First-principles data

## SiO2(101) (α-cristobalite, 4.9 single silanols/nm²), band of the Hf-Cl stretch of Cl bonded to Hf (mixed with the Hf-O stretch of OH bonded to Hf and Si; the lower in wavenumber of 2 such; one mode per cell) at the reacting site after the step O-HfCl3* + MeOH → O-HfCl2(OMe)* + HCl (earlier: HfCl4 binds at O-H and loses Cl as HCl), 1.6 nm² cell
rev-vdW-DF2 results
remark: the product may have lower forms
mean length of the stretching bonds: 2.393 Å

## P21/c monoclinic phase of Hf0.25Zr0.75O2 with Al dopants at 12.5% of cation sites and charge-neutralizing O vacancies at 3.12% of sites, stress-free, one quasi-random Zr21Hf7Al4O62 cell
r²SCAN+rVV10 results
remark: not checked against measurements
Hill bulk modulus: 164 GPa
Hill shear modulus: 90 GPa

## aqueous conversion of [Mg(C10H12N2O8)(H2O)]²⁻ (distorted octahedral, singlet, ligand bound by 2 amine N and 3 carboxyl O) to [Mg(C10H12N2O8)]²⁻ (octahedral, singlet, ligand bound by 2 amine N and 4 carboxyl O), balanced by liquid water; ligand, in any protonation state: ethylenediaminetetraacetate
ωB97M-V/SMD//B3LYP-D4 with no outer waters results
remark: not checked against measurements
standard Gibbs energy change at 25 °C: -15.2 kJ/mol

## InP(110) at zero adsorbate coverage, etch step SF6(g) → 2 F (each on 1 In) + SF4 (near the surface, with no covalent bond to it) (SF6 breaking its S-F bond), 1.47 nm² cell
rev-vdW-DF2//r²SCAN+rVV10 results
remark: not checked against measurements
adsorption energy before reaction (negative if bound): -0.22 eV

## amorphous mixed oxide of indium, gallium and zinc in the atomic proportions 3:2:1, O atom (of a hydroxyl; neighbours Ga at 1.92 Å (which has 4 O), In at 2.17 Å (6 O), In at 2.46 Å (6 O); H at 0.998 Å; 1.0 Å from the defect) at interstitial H (charge +1; as a hydroxyl; nearest metals Ga at 2.5 Å, In at 2.6 Å, Ga at 2.6 Å, In at 2.7 Å and In at 2.8 Å)
r²SCAN with a full core hole results
remark: such values missed their lab check; a learned potential made the glass
shift of the onset of the O K-edge absorption (relative to the same atom without the defect): 2.34 eV
shift of the centroid of the O K-edge absorption (relative to the same atom without the defect): 1.09 eV

## wurtzite Al0.67Sc0.33N(0001) film sandwiched between Ti-terminated TiN(111) electrodes under short-circuit conditions, 8 cation planes thick, ordered alloy with zigzag chains of the rarer cation, rock-salt TiN strained to fit the film, single domain, with 1/3 O added for each outermost cation at its top interface, at the bottom electrode
TASK on r²SCAN+rVV10 geometries results
remark: the same calculation in r2SCAN+rVV10 missed its lab check; the electrode is strained by up to 5.6%; an interface reacted; sensitive to spin; carriers spilled into the film in r2SCAN+rVV10, so barriers and fields reflect a pinned band edge, not the interface; includes any change in the interface's bonding
change in the electron barrier on polarization switching (pointing away from the electrode minus toward it): -1.22 eV

## cuprite (Cu2O), V_O-Cl_O associate, in its lowest form at each charge
r2SCAN meta-GGA results
remark: not checked against measurements
relaxation volume (charge +1, Fermi level at the valence band top): -1.3 Å³
relaxation volume (charge +1, Fermi level at the conduction band bottom): 1.6 Å³
slope of the formation energy with tensile biaxial strain in the (001) plane (charge +1, Fermi level at the valence band top, minimum over orientations): 1 meV/%
slope of the formation energy with tensile biaxial strain in the (001) plane (charge +1, Fermi level at the valence band top, maximum over orientations): 3 meV/%
slope of the formation energy with tensile strain under uniaxial stress along [110] (charge +1, Fermi level at the valence band top, minimum over orientations): -7 meV/%
slope of the formation energy with tensile strain under uniaxial stress along [110] (charge +1, Fermi level at the valence band top, maximum over orientations): 4 meV/%

## amorphous In-Zn oxide (In:Zn = 1:1), O atom (bonded to 3 In and 1 Zn; 2.93 Å from the defect) at an O vacancy (charge +2; the missing O was bonded to 2 In and 2 Zn; nearest metals Zn at 2.1 Å, In at 2.3 Å, Zn at 2.5 Å, In at 3.0 Å and In at 3.6 Å)
HSE06 on r²SCAN geometries results
remark: such values missed their lab check; a learned potential made the glass; includes a lasting rearrangement of the glass
quadrupole coupling C_Q of ¹⁷O: -3.48 MHz

## aqueous [Hf(C3H4O3)(H2O)6]²⁺, dodecahedral, singlet, ligand bound by 1 alcohol O and 1 carboxyl O; ligand, in any protonation state: L-lactate
B3LYP-D4/C-PCM with no outer waters results
bond length from Hf to the ligand's alcohol O: 1.993 Å
bond length from Hf to the ligand's carboxyl O: 2.150 Å
shortest bond length from Hf to water: 2.242 Å
longest bond length from Hf to water: 2.335 Å

## fluorinated m-ZrO2(-111), F areal density 18.0 × 10¹⁴ cm⁻², reaction Zr(hfac)* + F* + Hhfac(g) → Zr(hfac)2* + HF(g) at a top Zr atom (originally bonded to 6 F; already out on the surface, 6.4 Å from its lattice site), in a rebuilt form of the surface, 1.33 nm² cell
ωB97M-V//r²SCAN+rVV10 results
remark: not checked against measurements; crowded by its periodic images; the last uptake includes an O atom's return to its site; the surface has many rebuilt forms, and lower ones may exist; the surface is metastable, as it has a lower form
reaction energy of the ligand's uptake: -0.79 eV

## HCHO(ads) → CH2(ads) + O(ads) on Ru(0001) at a F precoverage of 11.8 nm⁻², 1.02 nm² cell
r²SCAN+rVV10//rev-vdW-DF2 results
remark: not checked against measurements
reaction energy (each species adsorbed separately): 0.55 eV

## polar orthorhombic (Pca21) ZrO2 with uncompensated vacancies on 3.12% of the O sites, (001) film at 0% biaxial strain, Zr32O62 cell, uniform polarization reversal through the tetragonal structure
HSE06 on r²SCAN+rVV10 geometries results
remark: not checked against measurements
switching barrier: 42.7 meV per formula unit

## In-Zn-O in the amorphous phase (In:Zn at. ratio 1:3), O atom (neighbours Zn at 1.96 Å (which has 4 O), Zn at 2.01 Å (4 O), Zn at 2.12 Å (5 O), In at 2.13 Å (5 O)), defect-free, quenched sample 7
LAK ΔSCF on r²SCAN geometries results
remark: not checked against measurements; a learned potential made the glass
core-level O 1s binding-energy shift (relative to its element's mean in the defect-free film): 0.48 eV

## wurtzite AlN, V_Al-Ga_Al associate, charge 0, spin 3/2, about Cs symmetry
DD-PBE0 on HSE06 geometries results
net spin on all the Al atoms: 0.01 electrons
net spin on all the Ga atoms: 0.00 electrons
net spin on all the N atoms: 2.99 electrons

## bare (10-10)-oriented GaN surface, ordered monolayer of the thiol C10H5F17S (R-SH → RS* + H*, R = 1H,1H,2H,2H-perfluorodecyl, H* on a surface anion), 2.43 molecules per nm², 2 per cell
rev-vdW-DF2 results
remark: this kind of calculation missed its lab check
monolayer thickness (from the uncoated surface's top atom to the molecules', not counting H): 10.7 Å

## (-111)-oriented monoclinic ZrO2 after surface hydroxylation (4.5 × 10¹⁴ OH/cm² in bridging sites), C atom (bonded to 2 H, N and C; one of 4 alike) of intact adsorbed Zr(NEtMe)4, coverage 0.75 per nm²
r²SCAN on r²SCAN+rVV10 geometries results
remark: a bond of the surface opens
Bader charge of C (ground state): 0.41 e
Bader charge of C (with the core hole, counting its charge): -0.73 e
adsorbate's gain of Bader electrons with the core hole (which overstates the charge transfer): 0.15
range of the initial-state C 1s shifts over the like atoms (highest less lowest): 0.33 eV